Simulation summary

Compound; Symmetry; System; Functional; Result; experiment
trigonal Cs₆OSe₂; P3̄m1, No. 164; pressurized to 0.5 GPa; DD-r2SCANH; "onset of strong absorption (10 per μm) 4.157 eV; reflectance at 589 nm 10.97 %; refractive index at 589 nm 1.990; extinction coefficient at 589 nm 0.000; refractive index at 193 nm 1.801; extinction coefficient at 193 nm 1.045"; -
cubic GaPtTiLi; F4̄3m, No. 216; -; PBEsol; "onset of strong absorption (10 per μm) 1.592 eV; reflectance at 589 nm 67.26 %; refractive index at 589 nm 4.353; extinction coefficient at 589 nm 4.953; refractive index at 193 nm 1.032; extinction coefficient at 193 nm 2.505"; -
monoclinic BiYO₂Te; P2₁/m, No. 11; lattice fixed to that of LaBiO₂Te; PBEsol; "onset of strong absorption (10 per μm) 2.240 eV; reflectance at 589 nm 35.98 %; refractive index at 589 nm 3.970; extinction coefficient at 589 nm 0.320; refractive index at 193 nm 1.198; extinction coefficient at 193 nm 1.670"; -
tetragonal Al₂Sr₂O₅; P4/mmm, No. 123; -; HSE06; "onset of strong absorption (10 per μm) 5.927 eV; reflectance at 589 nm 8.326 %; refractive index at 589 nm 1.811; extinction coefficient at 589 nm 0.000; refractive index at 193 nm 2.059; extinction coefficient at 193 nm 0.261"; -
epsilon-bismuth(III) oxide; Pccn, No. 56; -; r2SCAN; "onset of strong absorption (10 per μm) 3.559 eV; reflectance at 589 nm 17.63 %; refractive index at 589 nm 2.447; extinction coefficient at 589 nm 0.000; refractive index at 193 nm 2.149; extinction coefficient at 193 nm 1.498"; Bi2O3 (P21/c): refractive index 2.45 (at 589 nm)
hexagonal ordered Ga₀.₅Al₀.₅Se; P6̄m2, No. 187; (0001) biaxial strain, ε = -1%; rev-vdW-DF2; "onset of strong absorption (10 per μm) 2.683 eV; reflectance at 589 nm 28.57 %; refractive index at 589 nm 3.295; extinction coefficient at 589 nm 0.056; refractive index at 193 nm 1.981; extinction coefficient at 193 nm 2.442"; -
BeHg3S4; P-43m; at 1 GPa; HSE06; "onset of strong absorption (10 per μm) 2.981 eV; reflectance at 589 nm 19.99 %; refractive index at 589 nm 2.599; refractive index at 193 nm 2.571; extinction coefficient at 193 nm 1.055"; -
monoclinic ZnHgMg₂S₄; Cm, No. 8; (010) biaxial strain, ε = +1.5%; PBEsol; "onset of strong absorption (10 per μm) 2.611 eV; reflectance at 589 nm 21.98 %; refractive index at 589 nm 2.725; extinction coefficient at 589 nm 0.308; refractive index at 193 nm 2.172; extinction coefficient at 193 nm 1.568"; -
CdHfF6; Fm-3m; -; HSE06; "onset of strong absorption (10 per μm) 9.018 eV; reflectance at 589 nm 2.439 %; refractive index at 589 nm 1.370; extinction coefficient at 589 nm 0.000; refractive index at 193 nm 1.456; extinction coefficient at 193 nm 0.000"; -
ScInSe2O8; P-3m1; -; r2SCAN; "onset of strong absorption (10 per μm) 4.247 eV; reflectance at 589 nm 9.598 %; refractive index at 589 nm 1.898; extinction coefficient at 589 nm 0.000; refractive index at 193 nm 1.702; extinction coefficient at 193 nm 1.492"; -
tetragonal FeSr₂AsO₆; I4/m, No. 87; magnetic moments reversed on every other (110) plane; r2SCAN; "onset of strong absorption (10 per μm) 2.393 eV; reflectance at 589 nm 23.08 %; refractive index at 589 nm 2.845; extinction coefficient at 589 nm 0.107; refractive index at 193 nm 1.705; extinction coefficient at 193 nm 0.371"; -
MgHg2S3; Cm; Cm order; DD-PBE0; "onset of strong absorption (10 per μm) 2.487 eV; reflectance at 589 nm 21.27 %; refractive index at 589 nm 2.670; extinction coefficient at 589 nm 0.310; refractive index at 193 nm 2.488; extinction coefficient at 193 nm 0.997"; -
cubic HgCdBe₆S₈; F4̄3m, No. 216; -; PBEsol; "onset of strong absorption (10 per μm) 3.353 eV; reflectance at 589 nm 21.79 %; refractive index at 589 nm 2.751; extinction coefficient at 589 nm 0.000; refractive index at 193 nm 3.001; extinction coefficient at 193 nm 2.269"; -
Sr2HfTiO6; P4/mmm; at 7.5 GPa; HSE06; "onset of strong absorption (10 per μm) 4.865 eV; reflectance at 589 nm 12.12 %; refractive index at 589 nm 2.068; extinction coefficient at 589 nm 0.000; refractive index at 193 nm 1.959; extinction coefficient at 193 nm 0.771"; -
cubic AgScKFrCl₆; F4̄3m, No. 216; -; HSE06; "onset of strong absorption (10 per μm) 5.216 eV; reflectance at 589 nm 7.723 %; refractive index at 589 nm 1.770; extinction coefficient at 589 nm 0.000; refractive index at 193 nm 2.143; extinction coefficient at 193 nm 1.193"; -
tetragonal AuCuK₂I₆; I4/mmm, No. 139; -; r2SCAN; "onset of strong absorption (10 per μm) 0.853 eV; refractive index at 193 nm 2.225; extinction coefficient at 193 nm 1.001"; -